First-principles data

At the r²SCAN molecular dynamics level, one impact of a neutral 50 eV Ar atom on Mo(110), with half a layer of O in threefold hollows (2×1) (incident at 55° from the normal, on a line that passes 1.28 Å from O 1.1 Å above the top and 1.56 Å from Mo at the top, slab at 0 K) (remark: not checked against measurements; one trajectory, not a mean) shows a kinetic energy of the scattered Ar of 24.72 eV, an energy ratio E_1/E_0 of the scattered Ar projectile of 49.4 %, an angle of reflection θ_r of Ar relative to the normal of 54 ° and an angle through which the reflected Ar projectile is deflected from its original direction of 72 °.
According to r²SCAN molecular dynamics, one impact of a neutral 15 eV Ar atom on H-terminated Si(100)-(2×1) (one H per dimer atom) (incident along the normal, aimed at a point 0.1 Å from the middle of the widest gap between the top atoms, on a line that passes 1.91 Å from Si 1.2 Å below the top and 0.15 Å from Si 2.5 Å below the top, slab at 0 K) (remark: not checked against measurements; one trajectory, not a mean) has a kinetic energy of the scattered Ar of 0.76 eV, an energy ratio E_1/E_0 of the scattered Ar projectile of 5.1 %, an angle of reflection θ_r of Ar relative to the normal of 12 ° and an angle through which the reflected Ar projectile is deflected from its original direction of 168 °.
At the RPBE molecular dynamics level, one impact of a neutral 25 eV Ar atom on WSe2 (monolayer) (incident along the normal, on a line that passes 1.12 Å from Se at the top and 1.16 Å from W 1.7 Å below the top, slab at 0 K) (remark: not checked against measurements; one trajectory, not a mean) shows a kinetic energy of the scattered Ar of 6.38 eV and an energy ratio E_1/E_0 of the scattered Ar projectile of 25.5 %.
According to r²SCAN molecular dynamics, one impact of a neutral 25 eV Ar atom on α-quartz SiO2(0001) with 9.7 geminal silanols per nm² after 9.7 OH per nm² were exchanged for F (incident along the normal, on a line that passes 1.19 Å from F 1.3 Å above the top and 1.39 Å from Si at the top, slab at 0 K) (remark: not checked against measurements; one trajectory, not a mean) has a kinetic energy of the scattered Ar of 3.61 eV, an energy ratio E_1/E_0 of the scattered Ar projectile of 14.4 %, an angle of reflection θ_r of Ar relative to the normal of 35 ° and an angle through which the reflected Ar projectile is deflected from its original direction of 145 °.
According to r²SCAN molecular dynamics, one impact of a neutral 25 eV Ar atom on fluorinated monoclinic HfO2(-111), with 18.3 F per nm², after adding 6.1 HF per nm² (incident along the normal, on a line that passes 1.12 Å from H 2.2 Å below the top and 0.58 Å from O 2.9 Å below the top, slab at 0 K) (remark: not checked against measurements; the total energy wasn't well conserved; one trajectory, not a mean) has a kinetic energy of the scattered Ar of 1.76 eV and an energy ratio E_1/E_0 of the scattered Ar projectile of 7.0 %.